Computed values

## RhSi (Pnma), Si vacancy
r2SCAN + dilute-defect thermodynamics with r2SCAN vibrations results
remark: this method missed its lab check on diffusion in compounds
log10 of the equilibrium defect concentration per lattice site at 400 °C in the stoichiometric crystal: -15.6
log₁₀ of the thermal-equilibrium defect concentration per lattice site at 400 °C for an 0.2 at.% Rh excess: -5.8
log₁₀ of the thermal-equilibrium defect concentration per lattice site at 400 °C for an 0.2 at.% Si excess: -24.5